First-principles data

r²SCAN+rVV10 predicts that a shorted capacitor of wurtzite Al0.67Sc0.33N (0001) between Rh(111) electrodes (8 cation planes thick, ordered alloy with zigzag chains of the rarer cation, fcc Rh strained to fit the film, abrupt single-domain model, at the interface that the polarization points away from) (remark: not checked against measurements) has an areal number density of film N to electrode Rh contacts of 14.5 per nm², a minimum d(N–Rh) across the interface (film N, electrode Rh) of 2.06 angstrom, an avg. contact length, film N to electrode Rh of 2.21 angstrom, an areal number density of film Al to electrode Rh contacts of 14.5 per nm², a minimum d(Al–Rh) across the interface (film Al, electrode Rh) of 2.64 angstrom and an avg. contact length, film Al to electrode Rh of 2.89 angstrom.